Simulation summary

Formula  System  Method  Remark  Result
bare Si0.5Ge0.5(100), with buckled dimers (p(2×2))  C atom (bonded to 2 C and N) of intact adsorbed aniline, coverage 0.82 per nm²  PBEsol ΔSCF on r²SCAN+rVV10 geometries  one random arrangement of the alloy; less sure, as electrons probably drifted into a level that the hole pulls down  C 1s core-level binding energy (CLBE, from the surface's pre-adsorption vacuum level, aligned to one measured peak) 291.31 eV
clean Al(111)  C atom (in CO; bonded to O, and to 3 Al of the surface) of the adsorbed product of the step Co(C5H5)(CO)* → Co(C5H5)* + CO* (earlier: CoCp(CO)2 dissociates at its bond to CO), coverage 0.91 per nm²  PBEsol ΔSCF on r²SCAN+rVV10 geometries  its lab check passed, but had no case like this; the product may have lower forms  C 1s core-level binding energy (CLBE, Fermi-level reference, aligned to one measured peak) 284.71 eV
bare Cu(100)  C atom (bonded to O and 2 C, and to Cu of the surface; one of 2 alike) of intact adsorbed acetylacetone (enol), coverage 0.99 per nm²  RPBE ΔSCF on r²SCAN+rVV10 geometries  its lab check passed, but had no case like this  C 1s core-level binding energy (CLBE, Fermi-level reference, aligned to one measured peak) 285.04 eV
F/a-HfO2 at 6.7 F atoms nm⁻²  C atom (bonded to 3 H and C; one of 2 alike) of intact adsorbed acetylacetone (enol), coverage 0.84 per nm²  r²SCAN ΔSCF on r²SCAN+rVV10 geometries  its lab check passed, but had no case like this; one small patch, and a learned potential made the glass; the surface is metastable, as it has a lower form  C 1s core-level binding energy (CLBE, from the surface's pre-adsorption vacuum level, aligned to one measured peak) 291.51 eV
α-cristobalite SiO2 (101) with silanol number α_OH = 4.9 nm⁻² (single silanols)  C atom (in C6H18BiClSbSi2; bonded to 3 H and Si; one of 6 alike) of the adsorbed product of the step O-BiCl2* + Sb(SiMe3)3 → O-BiCl(Sb(SiMe3)2)* + SiMe3Cl (earlier: BiCl3 binds at O-H and loses Cl as HCl), coverage 0.61 per nm²  PBEsol ΔSCF on r²SCAN+rVV10 geometries  its lab check passed, but had no case like this; the product may have lower forms; less sure, as electrons probably drifted into a level that the hole pulls down  C 1s core-level binding energy (CLBE, from the surface's pre-adsorption vacuum level, aligned to one measured peak) 289.48 eV
Ru(0001), with a quarter layer of O in hcp hollows (2×2)  C atom (in C8H20N2Si; bonded to 3 H and C; C-C 1.52 Å) of reacted SiH2(NHtBu)2 (split into C8H20N2Si (on O and Ru) and 2 × H (on Ru)), coverage 0.57 per nm²  r²SCAN ΔSCF on r²SCAN+rVV10 geometries  its lab check passed, but had no case like this; other products may be lower  C 1s core-level binding energy (CLBE, Fermi-level reference, aligned to one measured peak) 284.32 eV
amorphous Al2O3 with 7.2 F per nm²  C atom (bonded to H, 2 C and Pt; one of 3 alike) of intact adsorbed Pt(MeCp)Me3, coverage 0.90 per nm²  r²SCAN ΔSCF on r²SCAN+rVV10 geometries  its lab check passed, but had no case like this; one small patch, and a learned potential made the glass; the surface is metastable, as it has a lower form  C 1s core-level binding energy (CLBE, from the surface's pre-adsorption vacuum level, aligned to one measured peak) 290.82 eV
TiN(100) (clean surface)  C atom (in CH3; bonded to 3 H, and to Ti of the surface) of the adsorbed product of the step AlMe2Cl → AlMeCl* + Me*, coverage 0.86 per nm²  RPBE ΔSCF on r²SCAN+rVV10 geometries  its lab check passed, but had no case like this; the program warned about the relaxation's electronic state; the product may have lower forms  C 1s core-level binding energy (CLBE, Fermi-level reference, aligned to one measured peak) 282.93 eV
non-crystalline InGaZnO4 carrying 6.9 OH per nm² of surface  C atom (bonded to 3 H and In; C-In 2.18 Å) of intact adsorbed (3-dimethylaminopropyl)dimethylindium, coverage 0.86 per nm²  HSE06 ΔSCF on r²SCAN+rVV10 geometries  its lab check passed, but had no case like this; one small patch, and a learned potential made the glass; the surface is metastable, as it has a lower form; partly dissociated, with a bond stretched by over 18%; a bond of the surface opens  C 1s core-level binding energy (CLBE, from the surface's pre-adsorption vacuum level, aligned to one measured peak) 288.20 eV
clean monoclinic ZrO2(-111) surface  C atom (bonded to 3 H and C; one of 4 alike) of intact adsorbed Zr(NEtMe)4, coverage 0.75 per nm²  PBEsol ΔSCF on r²SCAN+rVV10 geometries  its lab check passed, but had no case like this  C 1s core-level binding energy (CLBE, from the surface's pre-adsorption vacuum level, aligned to one measured peak) 289.75 eV
Si(100)-(2×1) with two F atoms per dimer, one at each end  C atom (in C4F5; bonded to 2 C, and to Si of the surface) of reacted hexafluorobutadiene (split into C4F5 (on Si) and F (on Si)), coverage 0.85 per nm²  HSE06 ΔSCF on r²SCAN+rVV10 geometries  its lab check passed, but had no case like this; other products may be lower  C 1s core-level binding energy (CLBE, from the surface's pre-adsorption vacuum level, aligned to one measured peak) 290.91 eV
NH2/NH-terminated β-Si3N4(0001) with 6.0 NH2 nm⁻² and 6.0 NH nm⁻²  C atom (in C5CrO5; bonded to O and Cr; one of 5 alike) of the adsorbed product of the step Cr(CO)6 → Cr(CO)5* + CO, coverage 0.67 per nm²  r²SCAN ΔSCF on r²SCAN+rVV10 geometries  its lab check passed, but had no case like this; the product may have lower forms; less sure, as electrons probably drifted into a level that the hole pulls down  C 1s core-level binding energy (CLBE, from the surface's pre-adsorption vacuum level, aligned to one measured peak) 290.85 eV